compound, space group, system, lab value, theory, remark, result
AlNiCo2(100) surface, I4/mmm, 7.1 Å slab, -, PBEsol, doubtful: it includes the strain energy of another functional's geometry, surface energy per unit area 2.54 J m⁻²
SnHf2S6, C2/m, "sheet, 2-layer-thick film", -, r²SCAN+rVV10, -, m_e* 0.45 m₀
AuBaAs, P6_3/mmc, "lanthanum substituting for barium (LaBa), 1-in-8 replacement", -, PBEsol, -, calculated energy gap between occupied and unoccupied states 0.000 eV
PtSeTe(10-10) surface, P-3m1, 13.6 Å slab, -, r2SCAN, -, electron work function 5.17 eV
chalcopyrite CuBS2, -, "iodine substituting for sulfur (IS), 1-in-16 replacement", -, PBE+D3, doubtful: it includes the strain energy of another functional's geometry, energy of substitution 3.42 eV
CuZrSiAs(100) surface, P4/nmm, 7.3 Å slab, -, r2SCAN, -, electron work function 4.60 eV
cubic FeVSb, -, -, -, PBEsol, -, enthalpy of formation -0.28 eV atom⁻¹
zinc blende cadmium monosulfide(110) surface, -, 4.1 Å slab, "bulk CdS (sphalerite, F-43m): band gap 2.42 eV (298 K)", HSEsol, -, calculated energy gap 3.04 eV